DFT results

Task: estimate the PET-MAD (a learned potential) result for O/Re/Re/W(110) at -2% strain.
Answer: O adsorption energy at 1/4 ML coverage -4.63 eV, O adsorption energy (θ = 1/4 → 1/2 ML) -4.40 eV, differential O chemisorption energy (1/2 → 1 ML) -3.68 eV and wavenumber of the perpendicular mode of adsorbed O at 1/4 ML 527 cm^-1

Task: estimate the r²SCAN (VASP, four layers) result for oxygen on a monolayer of Pt on Ir(111) at -2% strain.
Answer: O adsorption energy at 1/4 ML coverage -0.583 eV, O adsorption energy (θ = 1/4 → 1/2 ML) 0.139 eV, Φ(1/4 ML) − Φ(clean) 0.33 eV and wavenumber of the perpendicular mode of adsorbed O at 1/4 ML 488 cm^-1

Task: estimate the a tunnelling model on HSE06 + SOC result for the P-on-Ge defect in atomic layer 2 (site 3, next to 1 Ge and 3 Si atoms) of the Si0.5Ge0.5/amorphous Ti0.33(Si,Ge)0.67 junction, sample 3.
Answer: log₁₀(ρc in Ω·cm²) -9.43

Q: What does BEEF-vdW (VASP) give for oxygen on Rh(111), after 5 L of O2 at 300 K?
A: The ΔE_ads for the last O atoms to adsorb is -1.69 eV and the average O adsorption energy is -1.74 eV.

Task: estimate the PET-MAD (a learned potential) result for O hopping along Si³⁺-O-Si⁴⁺ at a thick Si(001)/SiO2 interface, model F (across 7: Si-O-Si 132°).
Answer: hop reaction energy (EFS − EIS) 0.000 eV and migration barrier Em 0.862 eV

Q: What does PET-MAD (a learned potential) give for O hopping along Si⁰-Si²⁺-CH2(for O) at a Si(110)/SiO2 interface, model H (entry 20: Si-Si 2.40 Å, Si-O-Si 129°) at +3.0% strain?
A: The hop reaction energy (EFS − EIS) is 2.62 eV and the migration barrier Em is 4.18 eV.

Q: What does PET-MAD (a learned potential) give for Si hopping along C(for Si²⁺)-O-Hf(for Si⁴⁺) at a Si(110)/SiO2 interface, model D (across 18: Si-O-Si 140°)?
A: The formation energy referenced to the atom in crystalline Si is 1.65 eV and the hop reaction energy (EFS − EIS) is 0.432 eV.

Task: estimate the PET-MAD (a learned potential) result for a Σ3(111) grain boundary in Mo with S in hole 1, in a 2-fold cell.
Answer: mean segregation energy ΔE_seg per point defect -1.83 eV and grain boundary excess volume 0.503 angstrom

Q: What does HSE06 + SOC give for the Al_Si defect coordinated to 2 Ti and 2 Si at site 2 in plane 1 of Si/a-Ti0.50Si0.50 junction sample 10?
A: The impurity segregation energy from the bulk is -1.41 eV and the electron Schottky barrier shift ΔφBn is 0.201 eV.

Task: estimate the a tunnelling model on r²SCAN (VASP, unrelaxed) result for S substituting for Si in the film (site 2, 3 Ti and 3 Si neighbors) of the amorphous Ti0.50Si0.50/Si contact (wide sample 1).
Answer: log₁₀(ρc in Ω·cm²) -9.37

Q: What does r²SCAN (our DFT code, on a learned potential's structure) give for a Σ17(410) W GB (variant 2) with B_i in void 2?
A: The specific GB resistivity γ is 1.152 fΩ m².

Task: estimate the PET-MAD (a learned potential) result for O* on the Ru(0001)-supported Al monolayer.
Answer: O adsorption energy at 1/4 ML coverage -5.16 eV, O adsorption energy (θ = 1/4 → 1/2 ML) -5.17 eV, differential O chemisorption energy (1/2 → 1 ML) -5.82 eV and wavenumber of the perpendicular mode of adsorbed O at 1/4 ML 430 cm^-1